First-principles data

r²SCAN gives a (11-20)-oriented LaYAsSb surface [#160] (8.6 Å film) a calculated E_gap of 0.19 eV.
HSE gives a (110)-oriented NaAuC2 surface [#123] (10.5 Å film) a calculated E_gap of 2.50 eV.
HSE12s predicts that a (100)-oriented Sc2Te surface [#12] (22.5 Å film) has a calculated E_gap of 0.00 eV.
HISS gives a two-dimensional crystal of W2S3Te [#8] (1 layer) a calculated E_gap of 2.16 eV.
vdW-DF-cx predicts that a (11-20)-oriented Ni2AgCuAl6 surface [#156] (8.2 Å film) has a calculated E_gap of 0.00 eV.
DFT-LDA predicts that the (11-20) surface of Ir3Zn [P-6m2] (5.4 Å film) has a calculated E_gap of 0.00 eV.
GGA-PBEsol gives a (110)-oriented RhPd4Ni4 surface [#139] (22.4 Å film) a calculated E_gap of 0.00 eV.
HISS+SOC gives the (11-20) surface of NaAg2TlSe2 [P-3m1] (6.7 Å film) a calculated E_gap of 1.71 eV.